Calculated properties

r2SCAN ΔSCF on r2SCAN+rVV10 geometries predicts that a surface Rh atom (bonded to H and 9 Rh; level with the adsorbate-free surface's top heavy atom; one of 2 alike) beside reacted SiHCl3 (split into Cl2Si (on Rh), H (on Rh) and Cl (on Rh)) on uncovered (111) face of rhodium (coverage 1.01 × 10¹⁴ cm⁻²) (remark: its lab check passed, but had no case like this; other products may be lower) has a core-level Rh 3d5/2 binding energy (from the Fermi level, calibrated to one measured line) of 306.72 eV, a core-level Rh 3d5/2 binding-energy shift (relative to the substrate's own line) of -0.50 eV, an initial-state part of the Rh 3d5/2 shift (relative to the substrate's own line) of -0.55 eV and a final-state (screening) part of the Rh 3d5/2 shift (relative to the substrate's own line) of 0.05 eV.